| Crystal | Symmetry | Theory | Remark | Result |
|---|---|---|---|---|
| ScRhGaAl₄ | P4/mmm | PET-MAD-S 1.6 (machine-learned potential) | without LO-TO splitting | highest phonon wavenumber at q = 0 (without LO–TO splitting) 360 1/cm |
| half-Heusler YPdSb | F4̄3m | PET-MAD-S 1.6+D3(BJ) (machine-learned potential) | - | V/N 23.3 A^3/atom |
| MoCu₄ | R3̄m | MACE-MPA-0 (machine-learned potential) | - | lowest optical phonon frequency at Γ (imaginary shown as negative) 56.66 1/cm |
| Fr₆Te₂SeS | P3 | DFT-r2SCAN | - | static dielectric constant κ 7.9 |